* CaMgGe (#62), (0 0 1)-oriented surface, 4.1 Å film: HSE06 surface formation energy 0.7 J m-2
* face-centered cubic rhodium, (0 0 1)-oriented surface, 17.0 Å film: r2SCAN surface formation energy 2.6 J m-2
* Au3In4Sn2 (#119), (1 0 0)-oriented surface, 4.6 Å film: HSE06 (remark: doubtful: it includes the strain energy of another functional's geometry) surface formation energy 0.6 J m-2
* RhNiCu2 (I-4m2), (100) surface, 3.6 Å film: PET-OMat-S (machine-learned potential) surface formation energy 1.8 J m-2
* Pt3Ni (I4/mmm), (100) surface, 3.8 Å film: PET-OMat-S (machine-learned potential) surface formation energy 1.9 J m-2
* AgMnBr3 (#12), (1 1 0)-oriented surface, 11.5 Å film: PBEsol surface formation energy 0.1 J m-2
* YPd2Au8 (#12), (1 0 0)-oriented surface, 21.6 Å film: PET-OMAD-S (machine-learned potential) surface formation energy 1.3 J m-2
* BaLa5Sb6 (#12), (0 1 0)-oriented surface, 20.8 Å film: r2SCAN (remark: doubtful: the cells may differ in a second way, such as a distortion that only some of them made, so their differences needn't come from the stated change) surface formation energy 0.9 J m-2
* AlNbC2 (R-3m), (11-20) surface, 4.7 Å film: HSE06 (remark: doubtful: it includes the strain energy of another functional's geometry) surface formation energy 3.2 J m-2
* ScZr2Bi (#63), (1 1 0)-oriented surface, 8.3 Å film: LDA (remark: doubtful: it includes the strain energy of another functional's geometry) surface formation energy 1.8 J m-2
* Pt2AgB (P21/m), (100) surface, 11.2 Å film: HSEsol (remark: doubtful: it includes the strain energy of another functional's geometry) surface formation energy 1.7 J m-2
* La2YSc (#160), (11-20)-oriented surface, 7.0 Å film: r2SCAN+SOC (remark: doubtful: it includes the strain energy of another functional's geometry) surface formation energy 0.9 J m-2
* U2Fe2Sn (P4/mbm), (100) surface, 7.2 Å film: PBEsol surface formation energy 1.8 J m-2
* La3MnGa3Ge2 (#189), (10-10)-oriented surface, 18.7 Å film: HSE06 (remark: not the ground state; doubtful: it includes the strain energy of another functional's geometry) surface formation energy 1.0 J m-2
* Sr3AgIn (#63), (0 0 1)-oriented surface, 11.3 Å film: PET-MAD-S 1.6 (machine-learned potential) surface formation energy 0.5 J m-2
* Cu2ZnGeS2Se2 (#31), (1 1 0)-oriented surface, 10.0 Å film: SevenNet-l3i5 (machine-learned potential) surface formation energy 0.2 J m-2